First-principles data

Q: What does r²SCAN give for a neutral Al_As center in Al2AsP [P-4m2, tetragonal] (supercell of 32 atoms)?
A: The net μ_spin per cell is 2 Bohr magnetons and the largest single-site spin moment (m_max) is 0.181 Bohr magnetons.

Task: estimate the GGA-PBEsol result for a (11-20) slab of scandium tantalum carbide (ScTaC2) [R-3m, rhombohedral] (6.4-Å-thick slab).
Answer: electronic density of states near the Fermi level (within about 0.2 eV) 0.188 states/eV per atom

Q: What does MACE-MPA-0+D3(BJ) (machine-learned potential) give for ZrSn2S3Se3 [Cm, monoclinic] (remark: without LO-TO splitting)?
A: The highest-frequency Γ mode without LO–TO splitting is 303 cm⁻¹.

Q: What does PET-OMat-S (machine-learned potential) give for the (10-10) surface of ZrTaN2 [P-3m1] (5.2 Å film)?
A: The surface energy σ is 1.36 J/m².

Q: What does RPBE give for the (100) surface of AgCoAl [I4mm] (8.7 Å film) (remark: doubtful: it includes the strain energy of another functional's geometry)?
A: The surface energy σ is 1.36 J/m².

Q: What does PET-OMat-S (machine-learned potential) give for Pb3SSeTe [Imm2, orthorhombic]?
A: The atomic volume is 30.9 Å^3/atom.

Task: estimate the GGA-PBEsol result for the orthorhombic palladium monosilicide(100) surface (5.6-Å-thick slab).
Answer: surface energy σ 1.78 J/m²

Q: What does LDA give for a (100) slab of PdAuSn8 intermetallic [C222, orthorhombic] (6.6-Å-thick slab)?
A: The surface energy σ is 0.64 J/m².